We ran DFT-r2SCAN on Cr3GaC2 (P63/mmc) and found that its surface energy for the energetically favored orientation and termination is 1.65 J m⁻² and its Φ (lowest-energy face, lowest-energy termination) is 4.41 eV.
When IrMn₂ (Cmcm, no. 63) is calculated with DFT-r2SCAN, the surface energy for the energetically favored orientation and termination is 2.00 J m⁻² and the Φ (lowest-energy face, lowest-energy termination) is 4.69 eV.
When AlFeY (Imma, no. 74) is calculated with DFT-r2SCAN, the surface energy for the energetically favored orientation and termination is 1.03 J m⁻² and the Φ (lowest-energy face, lowest-energy termination) is 3.13 eV.
When YMoC2 (Pnma) is calculated with DFT-r2SCAN, the surface energy for the energetically favored orientation and termination is 1.24 J m⁻² and the Φ (lowest-energy face, lowest-energy termination) is 3.10 eV.
When O₂ScSn (R3̄m, no. 166) is calculated with DFT-r2SCAN, the surface energy for the energetically favored orientation and termination is 0.63 J m⁻² and the Φ (lowest-energy face, lowest-energy termination) is 3.17 eV.
When SnYZr (I4/mmm, no. 139) is calculated with DFT-r2SCAN, the surface energy for the energetically favored orientation and termination is 0.80 J m⁻² and the Φ (lowest-energy face, lowest-energy termination) is 2.73 eV.
We ran DFT-PBEsol on B₃NbNi (Cmcm, no. 63) and found that its surface energy for the energetically favored orientation and termination is 1.91 J m⁻² and its Φ (lowest-energy face, lowest-energy termination) is 5.17 eV.
When N₇Zr₈ (C2/m, no. 12) is calculated with DFT-r2SCAN, the surface energy for the energetically favored orientation and termination is 1.53 J m⁻² and the Φ (lowest-energy face, lowest-energy termination) is 2.70 eV.
When Hf₃Ni₂Zr₂ (C2/c, no. 15) is calculated with DFT-r2SCAN, the surface energy for the energetically favored orientation and termination is 1.80 J m⁻².
When GaPY₂ (Cmcm, no. 63) is calculated with DFT-r2SCAN, the surface energy for the energetically favored orientation and termination is 0.88 J m⁻².
We ran DFT-r2SCAN on GaSc₃ (P6₃/mmc, no. 194) and found that its surface energy for the energetically favored orientation and termination is 1.24 J m⁻² and its Φ (lowest-energy face, lowest-energy termination) is 3.49 eV.
When Cu₄Ga₈Yb (I4/mmm, no. 139) is calculated with DFT-r2SCAN, the surface energy for the energetically favored orientation and termination is 0.68 J m⁻² and the Φ (lowest-energy face, lowest-energy termination) is 4.04 eV.
When GdIn₂Pt (Cmcm, no. 63) is calculated with DFT-r2SCAN, the surface energy for the energetically favored orientation and termination is 0.89 J m⁻² and the Φ (lowest-energy face, lowest-energy termination) is 4.04 eV.
We ran DFT-r2SCAN on MoSiZr (Pnma, no. 62) and found that its surface energy for the energetically favored orientation and termination is 2.32 J m⁻².
When Ge₂LaNi₂ (I4/mmm, no. 139) is calculated with DFT-r2SCAN, the surface energy for the energetically favored orientation and termination is 1.04 J m⁻².
When Cu₄Ge₂Y (P4₂/mnm, no. 136) is calculated with DFT-r2SCAN, the surface energy for the energetically favored orientation and termination is 1.22 J m⁻² and the Φ (lowest-energy face, lowest-energy termination) is 4.21 eV.